Task: estimate the r²SCAN+rVV10 result for tetragonal ordered CdS0.5Se0.5 (space group P4/mmm, #123).
Answer: ρ_calc 6.538 g/cm3, mean NN distance 2.770 Å, unit cell dimension a 3.924 Å, c-axis length 5.541 Å and average nearest-neighbor distance at the 3-coordinate Cd site 2.772 Å

Q: What does DFT (r2SCAN) give for triclinic barium digermanate (BaGe2O5) (space group P-1, #2)?
A: The ρ_calc is 6.051 g/cm3, the mean NN distance is 1.901 Å, the unit cell dimension a is 5.643 Å, the unit-cell parameter b is 5.733 Å, the c-axis length is 7.074 Å and the average nearest-neighbor distance at the 6-coordinate Ba site is 2.670 Å.

Task: estimate the DFT-PBEsol result for rhombohedral CeLuB6C6 (space group R3m, #160).
Answer: ρ_calc 5.731 g/cm3, mean NN distance 1.650 Å, unit cell dimension a 6.007 Å, c-axis length 12.57 Å and average nearest-neighbor distance at the 6-coordinate Ce site 2.583 Å

Q: What does DFT (LDA) give for Au6Cr2O8BrCl (space group P4mm)?
A: The ρ_calc is 8.322 g/cm3, the mean NN distance is 2.030 Å, the unit cell dimension a is 6.499 Å, the c-axis length is 7.224 Å and the average nearest-neighbor distance at the 6-coordinate Au site is 2.657 Å.

Task: estimate the PBE+D3(BJ) result for monoclinic ZrSSe (space group P2/m, #10).
Answer: ρ_calc 4.835 g/cm3, mean NN distance 2.600 Å, unit cell dimension a 5.913 Å, unit-cell parameter b 3.688 Å, c-axis length 6.373 Å and β angle of the conventional unit cell 91.10 degrees

Task: estimate the DFT-PBE result for monoclinic ZrSi3C2Ge2 (space group Pm, #6).
Answer: ρ_calc 4.647 g/cm3, mean NN distance 2.083 Å, unit cell dimension a 5.195 Å, unit-cell parameter b 3.070 Å, c-axis length 7.725 Å and β angle of the conventional unit cell 90.09 degrees

Task: estimate the DFT-PBEsol result for monoclinic NaCuH2Se2 (space group C2, #5).
Answer: ρ_calc 3.285 g/cm3, mean NN distance 1.861 Å, unit cell dimension a 9.430 Å, unit-cell parameter b 6.626 Å, c-axis length 4.542 Å and β angle of the conventional unit cell 118.6 degrees

Q: What does DFT-PBE give for orthorhombic Sr2ZrRuO6 (space group Pmna, #53)?
A: The ρ_calc is 5.782 g/cm3, the mean NN distance is 2.134 Å, the unit cell dimension a is 5.723 Å, the unit-cell parameter b is 8.077 Å, the c-axis length is 5.760 Å and the average nearest-neighbor distance at the 6-coordinate Ru site is 2.037 Å.